Computed values

Compound & Symmetry & Method & Result \\
\hline
Pb$_{2}$HF$_{10}$P & P$\bar{1}$, No. 2 & r2SCAN shifted to the HSE06 gap with spin–orbit coupling & n$_{∞}$ 1.63; electronic contribution to the dielectric constant 2.66; n(589 nm) 1.65; long-wavelength Δn 0.041; birefringence at 589 nm 0.043; Abbe value 46 \\
TiCuLa$_{2}$O$_{6}$ & P2$_{1}$/c, No. 14 & HSE06 & largest sphere-integrated Cu moment magnitude 0.76 μB \\
Ga$_{2}$Pt$_{2}$LaCa & P$\bar{3}$m1, No. 164 & r2SCAN & atomic volume 21.8 Å^3/atom \\
Ir$_{3}$FeLa$_{2}$P$_{4}$ & P$\bar{4}$m2, No. 115 & r2SCAN & number of electrons in occupied 5d states per La atom 2.3; lanthanum 5d band centre (filled states only, Fermi level at zero) -3.30 eV; number of electrons in occupied 4f states per La atom 0.2; lanthanum 4f band centre (filled states only, Fermi level at zero) -2.13 eV; number of electrons in occupied 3d states per Fe atom 6.7; iron 3d band centre (filled states only, Fermi level at zero) -2.76 eV \\
Sn$_{3}$RuLa & I4mm, No. 107 & r2SCAN & ω$_{p}$ 3.53 eV; root mean square (RMS) electron velocity on the Fermi surface 5.55 ×10⁵ m/s; bulk resistivity × electron mean free path 22.6 ×10⁻¹⁶ Ω m²; plasma frequency along the direction where it is lowest 3.03 eV; largest intraband plasma frequency 4.37 eV; ρλ product along the best axis 15.4 ×10⁻¹⁶ Ω m² \\
Pu$_{2}$PbCl$_{8}$ & C2/m, No. 12 & r2SCAN+rVV10 & m$_{e}$* (DOS) 21 m_e; effective density of states in the conduction band at 300 K 2.4e+21 cm^-3; separation between the lowest conduction band and the next one of the same spin 0.03 eV; valence-band density-of-states effective mass 23 m_e; VB effective density of states at 300 K 2.7e+21 cm^-3; spacing between the uppermost valence band and the next one of like spin 0.04 eV \\
Bi2CuTiS5 & Cmc21 & r2SCAN+rVV10 & magnitude of the Ti quadrupole coupling constant 8.90 MHz; position of the highest-frequency peak in the titanium NQR spectrum 1.87 MHz \\
FeCo2Ir9 & P4/mmm & r2SCAN & magnitude of the spin contribution to the iron magnetic moment in the presence of SOC 3.21 μB; magnitude of the spin contribution to the cobalt magnetic moment in the presence of SOC 2.07 μB \\
ZnMn$_{3}$P$_{4}$O$_{14}$ & P2$_{1}$/c, No. 14 & r2SCAN+U & principal EFG component V$_{zz}$ at the Zn site 11.9 ×10²¹ V/m²; EFG asymmetry parameter η at the Zn site 0.10; magnitude of the Zn quadrupole coupling constant 35.1 MHz; position of the highest-frequency peak in the zinc NQR spectrum 10.5 MHz \\
PtMgCa$_{2}$O$_{6}$ & P2$_{1}$/c, No. 14 & r2SCAN & saturation magnetisation μ_0M_s 0.20 T; Fermi-level spin polarization -88 % \\
AlSrSiN$_{3}$ & P2$_{1}$, No. 4 & HSE06 & calculated E$_{g}$ (direct) 4.75 eV; calculated E$_{gap}$ with SO coupling 4.60 eV \\
Cr$_{2}$NbV$_{3}$P$_{6}$O$_{24}$ & P1, No. 1 & r2SCAN+U & mean Bader basin volume V$_{Bader}$ of Cr 12.2 Å3; mean Bader basin volume V$_{Bader}$ of Nb 9.0 Å3; mean Bader basin volume V$_{Bader}$ of V 7.9 Å3; mean Bader basin volume V$_{Bader}$ of P 2.8 Å3; mean Bader basin volume V$_{Bader}$ of O 15.4 Å3 \\